T-phase (P4mm) BaTiO3 (001) layer between two grounded Ir (001) contacts, 16 cation planes thick, ending in TiO2 below and BaO above, fcc Ir strained to fit the film, abrupt single-domain model; LDA on r2SCAN+rVV10 geometries (remark: not checked against measurements); energy difference between the polarities (polarized up minus down) -0.30 J/m²
free pair of neutral scandium and osmium atoms, lowest electronic state found, relative to the separate atoms; scalar-relativistic Hartree-Fock (remark: not checked against measurements); interaction energy (0.7 Å apart) 662.3 eV; interaction energy (0.8 Å apart) 383.8 eV; interaction energy (0.9 Å apart) 226.8 eV
free pair of neutral nitrogen and tin atoms, lowest electronic state found, relative to the separate atoms; scalar-relativistic MP2 (remark: not checked against measurements); interaction energy (0.15 Å apart) 11432.2 eV; interaction energy (0.2 Å apart) 6657.2 eV; interaction energy (0.25 Å apart) 4131.8 eV; interaction energy (0.3 Å apart) 2707.0 eV; interaction energy (0.35 Å apart) 1869.4 eV; interaction energy (0.4 Å apart) 1347.3 eV
amorphous-phase Ga2O3, O atom (bonded to 3 Ga at 1.86 to 2.02 Å), defect-free, quenched sample 1; LAK on r2SCAN geometries (remark: such values missed their lab check; a learned potential made the glass); quadrupole coupling C_Q of ¹⁷O 4.08 MHz
dissociative electron attachment to gas-phase SnOBr2 yielding SnOBr⁻ + Br; B2GP-PLYP-D3(BJ)//ωB97X-D3(BJ) (remark: not checked against measurements); thermochemical threshold energy at 0 K -1.00 eV
monoclinic HfO2, hafnium-site manganese, charge 0, spin 3/2, about C1 symmetry, nucleus: Mn with 6 O at 1.84 to 2.16 Å, part of the defect and with the most spin; DD-PBE0 on HSE06 geometries; net spin on the atom (in its Voronoi cell) 3.062 electrons
β-N4Si3, nitrogen-site germanium, charge +2, spin 1/2, on the N site with 3 Si at a mean 1.73 Å, about C1 symmetry, nucleus: N with 3 Si at 1.68 to 1.75 Å, 3.02 Å from the atom with the most spin; hybrid DFT (HSE06) (remark: this charge is never the stable one); principal ¹⁴N hyperfine value (smallest in size) 13.4 MHz; principal ¹⁴N hyperfine value (middle in size) 13.7 MHz; principal ¹⁴N hyperfine value (largest in size) 29.1 MHz; core-polarization part of the isotropic ¹⁴N hyperfine coupling -4.95 MHz
otherwise H-covered Si(001)-2×1, band of the Si-C stretch of CH bonded to C and Si (mixed with the motion of the slab's own bonds; 2 modes per cell) at the reacting site after the step C2H2(g) → C2H2* (at the two atoms of one dimer (bare Si and bare Si)), 2.4 nm² cell; r2SCAN+rVV10 (remark: the product may have lower forms); harmonic wavenumber of the band's lowest mode 694 cm-1; harmonic wavenumber of the band's highest mode 714 cm-1
ZrF3-NHZr(OH)3 + HF reaction in water (Zr–N cleavage, cluster model of an oxidized Zr nitride surface), 3 further explicit waters, etchant at 1 mol/L, a path on which the metal first binds the new group; ωB97M-V/C-PCM//B3LYP-D4 (remark: this method missed its lab check; the metal has fewer neighbors than in many solids, so may react far more easily than its film; the metal may hold too few waters; ωB97M-V's barriers on metals are below measured ones; forms with a further bridge, which can be much lower, were left out); Gibbs energy barrier at 25 °C (largest rise from the reactants or any minimum reached first) 69.4 kJ/mol; log10 of the Eyring rate per bond in s⁻¹ (25 °C, 1 mol/L of etchant) 0.6
non-crystalline In-Ga oxide of metal composition In:Ga = 1:5, O atom (neighbours Ga at 1.89 Å (which has 4 O), In at 2.20 Å (5 O), In at 2.27 Å (6 O), In at 2.34 Å (6 O); 3.32 Å from the defect) at an O vacancy holding one H (charge 0; as H on metal; the missing O was bonded to 1 In and 2 Ga; nearest metals Ga at 1.9 Å, In at 2.1 Å, Ga at 2.1 Å, Ga at 3.1 Å and Ga at 3.6 Å); DFT (r2SCAN) (remark: not checked against measurements; a learned potential made the glass; this form is never the stable one in HSE06); isotropic ¹⁷O hyperfine coupling -58.4 MHz; principal ¹⁷O hyperfine value (smallest in size) -49.5 MHz; principal ¹⁷O hyperfine value (middle in size) -49.6 MHz; principal ¹⁷O hyperfine value (largest in size) -76.2 MHz
free pair of neutral niobium and barium atoms, lowest electronic state found, spin-unrestricted; scalar-relativistic r2SCAN; expectation value of S² (2.4 Å apart) 9.04; expectation value of S² (2.6 Å apart) 9.26
the reactant complex of the gas-phase protolysis GaF3 + HCOOH → Ga(HCOO)F2 + HF, singlet; PW6B95-D3(BJ)//ωB97X-D3(BJ) (remark: not checked against measurements); enthalpy at 298 K relative to the separated reactants -139.1 kJ/mol